First-principles data

| Compound | Space group | System | Theory | Theoretical Eg [eV] |
|---|---|---|---|---|
| trigonal SrMg2P2 | P-3m1, no. 164 | under uniaxial strain of +2.4% in the [0001] direction, other dimensions fixed | N12-SX | 2.11 |